Computed values

rhombohedral AlF₃, La_Al | HSE06 hybrid DFT (remark: a charge may not be stable) | emission width at 300 K (electron capture at charge +1): 1.09 eV
rutile MgF2 in P42/mnm, interstitial As | DD-RSH-CAM (remark: a lower state may be missing; this method missed its lab check on levels) | emission width at 300 K (electron capture at charge +3): 1.19 eV
2H-WSe2 in P63/mmc, interstitial N | DD-RSH-CAM (remark: a lower state may be missing; this method missed its lab check on levels) | emission width at 300 K (electron capture at charge 0): 0.18 eV
tetragonal perovskite PbTiO₃, Hᵢ | DD-RSH-CAM (remark: a lower state may be missing; this method missed its lab check on levels) | emission width at 300 K (hole capture at charge 0): 0.74 eV